DFT results

[r²SCAN ΔSCF on r²SCAN+rVV10 geometries] (101)-oriented α-cristobalite SiO2 with a single-silanol surface concentration of 4.9 × 10¹⁴ cm⁻², surface O atom (bonded to Si, and to Mo of the adsorbate; 0.3 Å below the adsorbate-free surface's top heavy atom) beside the adsorbed product of the step O-Mo(NMe2)3* → O-MoH(NMe2)2* + MeN=CH2 (earlier: Mo(NMe2)4 binds at O-H and loses NMe2 as HNMe2), coverage 0.61 per nm² (remark: its lab check passed, but had no case like this; not fully relaxed in its magnetic state; the product may have lower forms): O 1s XPS binding energy referred to the vacuum level of the surface before adsorption and calibrated to a single measured peak = 536.87 eV, ΔEB(O 1s) relative to the substrate line = -1.11 eV, O 1s initial-state shift vs. the substrate line = -0.14 eV, core-hole screening contribution to the O 1s BE shift relative to the substrate signal = -0.97 eV